DFT results

Ti₆O (P-31m); optB86b-vdW; density of states within about 0.2 eV of the Fermi level 0.786 states/eV per atom
Pb5Sn3 (P4/mmm); MS2 (remark: doubtful); density of states within about 0.2 eV of the Fermi level 0.412 states/eV per atom
Ti₂WFe₃ (P4/mmm); PBEsol+SOC; density of states within about 0.2 eV of the Fermi level 0.731 states/eV per atom; largest spin moment on one atom 1.146 μB; largest orbital moment on one atom, in size 0.045 μB
In2B3NSb4 (R3m); SOGGA; density of states within about 0.2 eV of the Fermi level 0.275 states/eV per atom